Computed values

Compound  System  Theory  Remark  Result
protolytic elimination of CH4 from Ta(CH3)3Cl2 + HBr to form Ta(CH3)2BrCl2 in the gas phase  -  PW6B95-D3(BJ)//ωB97X-D3(BJ)  the same calculation in ωB97M-V missed its lab check on activation energies  activation enthalpy at 298 K (from separated reactants, singlet path) 23.4 kJ/mol
protolytic elimination of CH4 from W(CH3)6 + HBr to form W(CH3)5Br in the gas phase  -  PBE0-D3(BJ)//ωB97X-D3(BJ)  the same calculation in ωB97M-V missed its lab check on activation energies  activation enthalpy at 298 K (from separated reactants, singlet path) 26.2 kJ/mol
protolytic elimination of HCl from GeCl4 + CH3C(O)OH to form GeCl3OC(CH3)(O) in the gas phase  -  PBE0-D3(BJ)//ωB97X-D3(BJ)  the same calculation in ωB97M-V missed its lab check on activation energies  activation enthalpy at 298 K (from separated reactants, singlet path) 53.2 kJ/mol
the gas-phase protolysis MoOCl3I + HI → MoOCl2I2 + HCl  -  r2SCAN-D4//ωB97X-D3(BJ)  the same calculation in ωB97M-V missed its lab check on activation energies  activation enthalpy at 298 K (from separated reactants, singlet path) 37.0 kJ/mol
VOCl3(g) + HN(CH3)2(g) → VO(N(CH3)2)Cl2(g) + HCl(g)  -  r2SCAN-D4//ωB97X-D3(BJ)  the same calculation in ωB97M-V missed its lab check on activation energies  activation enthalpy at 298 K (from separated reactants, singlet path) 19.2 kJ/mol
gas-phase insertion TaH3Cp2 + SiHCl → TaH2(SiH2Cl)Cp2  -  ωB97M-V//ωB97X-D3(BJ)  this method missed its lab check on activation energies  activation enthalpy at 298 K (from separated reactants, singlet path) -82.0 kJ/mol
gas-phase oxidative addition CuCp + HCl → CuHCpCl  -  PBE0-D3(BJ)//ωB97X-D3(BJ)  the same calculation in ωB97M-V missed its lab check on activation energies  activation enthalpy at 298 K (from separated reactants, triplet path) 120.0 kJ/mol
Ni(dmap)2 + CH3 → Ni(CH3N(CH3)CHCH(CH3)O)(dmap) + CH4 (gas-phase abstraction)  dmap: 1-dimethylamino-2-propoxide  r2SCAN-D4//ωB97X-D3(BJ)  the same calculation in ωB97M-V missed its lab check on activation energies  activation enthalpy at 298 K (from separated reactants, doublet path) 25.6 kJ/mol
ligand-exchange pathway from Ga(CH3)3 + GeH4 to GaH(CH3)2 + GeH3CH3 in the gas phase  -  r2SCAN-D4//ωB97X-D3(BJ)  not checked against measurements  activation enthalpy at 298 K (from separated reactants, singlet path) 118.7 kJ/mol
protolytic elimination of HCl from BCl3 + CH3SH to form BCl2SCH3 in the gas phase  -  PW6B95-D3(BJ)//ωB97X-D3(BJ)  the same calculation in ωB97M-V missed its lab check on activation energies  activation enthalpy at 298 K (from separated reactants, singlet path) 61.1 kJ/mol
bimolecular gas-phase insertion step GeH2 + SiCl(CH3)3 → CH3GeH2SiCl(CH3)CH3  -  ωB97M-V//ωB97X-D3(BJ)  this method missed its lab check on activation energies  activation enthalpy at 298 K (from separated reactants, singlet path) 81.1 kJ/mol
homogeneous gas reaction in which Mo(C6H6)(CO)2 oxidatively adds CH4 to afford MoH(C6H6)(CH3)(CO)2  -  ωB97M-V//ωB97X-D3(BJ)  this method missed its lab check on activation energies; part of the path wasn't followed, so the barrier may be higher  activation enthalpy at 298 K (from separated reactants, singlet path) 36.9 kJ/mol
gas-phase protolysis Ru(EtCp)(dmpd) + HI → Ru(dmpd)I + EtCpH  EtCpH: 1-ethylcyclopentadiene, dmpd: 2,4-dimethylpentadienyl  ωB97M-V//ωB97X-D3(BJ)  this method missed its lab check on activation energies; a structure keeps a stray imaginary mode; a lower saddle may exist  activation enthalpy at 298 K (from separated reactants, singlet path) 163.0 kJ/mol
homogeneous gas reaction in which MoBr4 oxidatively adds CH3OH to afford MoH(CH3O)Br4  -  ωB97M-V//ωB97X-D3(BJ)  this method missed its lab check on activation energies; spin-contaminated  activation enthalpy at 298 K (from separated reactants, singlet path) 210.4 kJ/mol
formation of Al(C2H4)(C2H5)2 and NH3 from Al(C2H5)3 and NH2 via gas-phase abstraction  -  PBE0-D3(BJ)//ωB97X-D3(BJ)  the same calculation in ωB97M-V missed its lab check on activation energies; the saddle lies below the separated products  activation enthalpy at 298 K (from separated reactants, doublet path) -111.8 kJ/mol
ligand-exchange pathway from MoHF5 + SiH4 to MoH2F4 + SiH3F in the gas phase  -  r2SCAN-D4//ωB97X-D3(BJ)  not checked against measurements; a lower saddle may exist  activation enthalpy at 298 K (from separated reactants, singlet path) 53.1 kJ/mol
protolytic elimination of H2 from SiH2I2 + CH3SH to form SiHI2SCH3 in the gas phase  -  PBE0-D3(BJ)//ωB97X-D3(BJ)  the same calculation in ωB97M-V missed its lab check on activation energies  activation enthalpy at 298 K (from separated reactants, singlet path) 142.4 kJ/mol
gas-phase oxidative addition CoCp(CO) + HBr → CoHCpBr(CO)  -  ωB97M-V//ωB97X-D3(BJ)  this method missed its lab check on activation energies  activation enthalpy at 298 K (from separated reactants, triplet path) 13.3 kJ/mol
ligand-exchange pathway from TaH3Br2 + SiH4 to TaH4Br + SiH3Br in the gas phase  -  PBE0-D3(BJ)//ωB97X-D3(BJ)  not checked against measurements; the saddle lies below the separated products  activation enthalpy at 298 K (from separated reactants, singlet path) 52.0 kJ/mol
the gas-phase ligand exchange SiH3N(CH3)2 + SiF4 → SiH2FN(CH3)2 + SiHF3  -  CCSD(T)//ωB97X-D3(BJ)  not checked against measurements  activation enthalpy at 298 K (from separated reactants, singlet path) 143.8 kJ/mol
protolytic elimination of HI from SiH2I2 + (CH3)2NNH2 to form SiH2INHN(CH3)2 in the gas phase  -  PW6B95-D3(BJ)//ωB97X-D3(BJ)  the same calculation in ωB97M-V missed its lab check on activation energies  activation enthalpy at 298 K (from separated reactants, singlet path) 13.6 kJ/mol
gas-phase protolysis MoHCp2I + HI → MoCp2I2 + H2  -  PBE0-D3(BJ)//ωB97X-D3(BJ)  the same calculation in ωB97M-V missed its lab check on activation energies  activation enthalpy at 298 K (from separated reactants, singlet path) 94.6 kJ/mol
homogeneous gas reaction in which CoCl2 oxidatively adds H2O to afford CoH(OH)Cl2  -  ωB97M-V//ωB97X-D3(BJ)  this method missed its lab check on activation energies  activation enthalpy at 298 K (from separated reactants, doublet path) 277.6 kJ/mol
ligand-exchange pathway from Nb(CH3)3Cl2 + Zn(C2H5)2 to Nb(C2H5)(CH3)2Cl2 + Zn(C2H5)(CH3) in the gas phase  -  PW6B95-D3(BJ)//ωB97X-D3(BJ)  not checked against measurements; a lower saddle may exist  activation enthalpy at 298 K (from separated reactants, singlet path) 11.3 kJ/mol
the gas-phase protolysis Ti(CH3)2Cp2 + N2H4 → Ti(NH2NH)(CH3)Cp2 + CH4  -  PW6B95-D3(BJ)//ωB97X-D3(BJ)  the same calculation in ωB97M-V missed its lab check on activation energies  activation enthalpy at 298 K (from separated reactants, singlet path) 96.6 kJ/mol
protolytic elimination of HCl from GeCl4 + PH3 to form GeCl3PH2 in the gas phase  -  CCSD(T)//ωB97X-D3(BJ)  the same calculation in ωB97M-V missed its lab check on activation energies; its basis overbinds saddles with such heavy atoms, so the barrier is probably too low  activation enthalpy at 298 K (from separated reactants, singlet path) 155.3 kJ/mol
protolytic elimination of HI from SiH2I2 + PH3 to form PH2SiH2I in the gas phase  -  ωB97M-V//ωB97X-D3(BJ)  this method missed its lab check on activation energies  activation enthalpy at 298 K (from separated reactants, singlet path) 115.9 kJ/mol